Simulation summary

According to HSE06, the (100) surface of BaAg2Sn2 (space group I4/mmm) (9.6 Å film) has a density of states within about 0.2 eV of the Fermi level of 0.357 states/eV per atom.

According to HSE06, the (110) surface of MnPd2In (space group Fm-3m) (8.9 Å film) has a density of states within about 0.2 eV of the Fermi level of 0.344 states/eV per atom and a largest spin moment on one atom of 4.608 μB.

According to HSE06, a (1 0 1) slab of ScTa4Fe5 (space group P4/mmm) (film thickness 8.9 Å) has a density of states within about 0.2 eV of the Fermi level of 0.394 states/eV per atom, a spin polarisation near the Fermi level of 29.94 % and a largest spin moment on one atom of 2.867 μB.

According to r²SCAN, the (010) surface of Au4Sn2Bi3 (space group C2/m) (8.4 Å film) has a density of states within about 0.2 eV of the Fermi level of 0.436 states/eV per atom.

According to PBEsol, a (1 0 0) slab of MgY4Te5 (space group I4/m) (film thickness 9.6 Å) has a density of states within about 0.2 eV of the Fermi level of 0.613 states/eV per atom.

At the PBEsol level, a (1 0 0) slab of URu2Si2 (space group I4/mmm) (film thickness 4.1 Å) (remark: not the ground state) shows a density of states within about 0.2 eV of the Fermi level of 1.687 states/eV per atom, a spin polarisation near the Fermi level of 52.83 % and a largest spin moment on one atom of 1.698 μB.

According to PBEsol, a (1 0 0) slab of CaYIr2Ga (space group Imm2) (film thickness 10.1 Å) has a density of states within about 0.2 eV of the Fermi level of 0.494 states/eV per atom.

At the r²SCAN level, a (0 0 1) slab of Au3In2Bi2 (space group C2/m) (film thickness 11.5 Å) shows a density of states within about 0.2 eV of the Fermi level of 0.331 states/eV per atom.

At the HSE06 level, the (110) surface of InGaBi2 (space group C2/m) (12.8 Å film) (remark: doubtful) shows a density of states within about 0.2 eV of the Fermi level of 0.335 states/eV per atom.

According to HSE06, a (0 1 0) slab of Ca2AuGa (space group Amm2) (film thickness 6.1 Å) has a density of states within about 0.2 eV of the Fermi level of 0.661 states/eV per atom.

According to LDA, PdNiAu6 (space group I4/mmm) has a density of states within about 0.2 eV of the Fermi level of 0.517 states/eV per atom.

At the LDA level, Be2Zr (space group P6/mmm) shows a density of states within about 0.2 eV of the Fermi level of 0.667 states/eV per atom and a mean Fermi velocity of 3.925 10⁵ m/s.